Within transition-state theory on rev-vdW-DF2//r²SCAN+rVV10 (no better than guessing on published processes), the initial uptake of tricarbonyl(trimethylenemethane)ruthenium after the inhibitor (dimethylamino)trimethylsilane (100 Pa; a full layer wherever it stays) on TiN(111), with a full layer of F in the places of the next N versus amorphous SiO2 with 4.1 OH per nm² (P_prec = 10 Pa) (remark: this method missed its lab check on sticking probabilities; first steps on ideal surfaces, not a film's selectivity; one patch of a glass that a learned potential made; the limits are for a further step that takes 1 s or no time; the reference surface relaxed to a lower form; the slab has a lower form; this approach missed its lab check on selectivity; uptake on F-covered TiN may be too high; uptake on SiO2 is rough) is found to have a lower limit of log10 of the uptake rate on F-covered TiN over that on SiO2 (150 °C) of 13.8, a lower limit of log10 of the uptake rate on F-covered TiN over that on SiO2 (250 °C) of 11.7, a upper limit of log10 of the uptake rate on F-covered TiN over that on SiO2 (150 °C) of 19.1 and a upper limit of log10 of the uptake rate on F-covered TiN over that on SiO2 (250 °C) of 17.2.